{"compound": "chromium cobalt zinc carbide CrCo₂ZnC", "space_group": "P4/mmm", "method": "r2SCAN", "product of resistivity and electron mean free path along the least favourable axis [×10⁻¹⁶ Ω m²]": 24.5, "degree of transport spin polarisation [%]": -26}
{"compound": "MnHfF6", "space_group": "Fm-3m", "method": "r2SCAN+U", "maximum local spin magnetic moment μ_spin within a sphere [μB]": 4.29}
{"compound": "potassium silver titanium fluoride KAgTiF₆", "space_group": "P312", "method": "r2SCAN shifted to the HSE06 gap", "refractive index at 589 nm (E ⊥ c)": 1.53, "refractive index n in the crystallographic c direction at λ = 589 nm": 1.49}
{"compound": "K₂NbI₄Br₂", "space_group": "C2/m", "method": "r2SCAN+rVV10 shifted to the HSE06 gap", "refractive index in the long-wavelength limit": 2.17, "electronic part of the relative permittivity (ε_el)": 4.69, "real refractive index (589 nm)": 2.41, "long-wavelength birefringence": 0.082, "589 nm birefringence": 0.266, "absorption threshold for vertical transitions at α = 1 μm⁻¹ [eV]": 1.54}